Computed values

a free-standing (011) film of 12 cation layers cut from polar orthorhombic (Pca21) ZrO2, polar axis c, with 1 × (F⁻ added on the positive face and O replaced by F on the negative face) per 38 Å² cell by r²SCAN+rVV10 (remark: not checked against measurements) => tensile (+) or compressive (−) surface stress along the cell's 5.27 Å axis -0.10 N/m, surface stress τ transverse to the 5.27 Å unit-cell edge (τ > 0 tensile) 3.70 N/m, magnitude of the surface stress fxy (x along the 5.27 Å cell edge) 0.02 N/m